First-principles data

We ran transition-state theory on r2SCAN+rVV10 on a single Ir adatom at an A step (with a square microfacet) of Cu(111) (remark: this method missed its lab check on barriers; the adatom is metastable, as it's lower once it enters or rearranges the surface) and found that its rate per path of hopping on the terrace (25 °C) is 1e+10 s⁻¹, its rate per path of hopping on the terrace (100 °C) is 2.9e+10 s⁻¹ and its rate per path of hopping on the terrace (250 °C) is 9.8e+10 s⁻¹.